Computed values

Compound; System; Theory; Remark; ⁸⁹Y principal hyperfine coupling constant (smallest in magnitude) [MHz]; Intermediate-magnitude principal value of the ⁸⁹Y hyperfine tensor [MHz]; Largest-magnitude principal value of the ⁸⁹Y hyperfine tensor [MHz]
cubic Y2O3; Y-site Si, charge +2, spin 1/2, on the Y site with 6 O at a mean 2.28 Å, about C1 symmetry, nucleus: Y with 6 O at 2.19 to 2.43 Å, 2.31 Å from the atom with the most spin; DFT-HSE06; the isotropic part lacks core polarization; 4.93; 5.21; 5.65